crystal & space group & system & theory & remark & formation energy from the elements [eV atom⁻¹] & experiment \\
\hline
MgSiO3 & C2/m & - & DFT-PBEsol & doubtful: it includes the strain energy of another functional's geometry & -2.65 & MgSiO3 (enstatite, Pbca): formation enthalpy = -1549 kJ/mol (298 K) \\
yttrium tantalum niobium oxide (Y2TaNbO8) & P-4m2 & (2+2) SL & DFT-PBE & doubtful: it includes the strain energy of another functional's geometry & -3.15 & - \\
Co2Ni2SiGe3 & Pm & 1 + 1 superlattice & DFT (LDA) & doubtful: it includes the strain energy of another functional's geometry & -0.42 & - \\
copper rhodium nitride (Cu3RhN) & Pm-3m & - & DFT (LDA) & doubtful: it includes the strain energy of another functional's geometry & 0.26 & - \\
nickel tin antimonide (Ni3Sn2Sb2) & Cm & - & DFT (r2SCAN) & doubtful: it includes the strain energy of another functional's geometry & -0.17 & - \\
NaBiTeSe & P3m1 & (4+4) SL & PET-MAD-S 1.6+D3(BJ) (machine-learned potential) & - & -0.55 & - \\
HgZnSeTe & Pmm2 & - & DFT-PBEsol & - & -0.34 & - \\
zirconium palladium platinum silicide (Zr2PdPtSi4) & Pm & (1+1) SL & PET-OMAD-S (machine-learned potential) & - & -0.77 & - \\
intermetallic Re6GaIr & P4/mmm & (1+1) SL & PET-OMat-S (machine-learned potential) & - & 0.10 & - \\
TaSiC2 & P63mc & - & PET-MAD-S 1.6 (machine-learned potential) & - & -0.04 & - \\
SnCdSeS & P3m1 & (3+3) SL & PET-OMat-S (machine-learned potential) & - & -0.45 & - \\
cubic AgTaO3 & - & - & MACE-MPA-0 (machine-learned potential) & - & -2.14 & - \\
copper nickel indium antimonide (CuNiInSb) & Pm & (1+1) SL & DFT-PBE & - & -0.04 & - \\
V2TaNbO8 & P-4m2 & 1 + 1 superlattice & DFT (r2SCAN) & doubtful: it includes the strain energy of another functional's geometry & -2.86 & - \\
IrNiPtCu3 & P3m1 & 2 + 2 superlattice & DFT-PBE & - & 0.05 & - \\
TaInSe2 & P-6m2 & - & rSCAN & doubtful: it includes the strain energy of another functional's geometry & -0.75 & - \\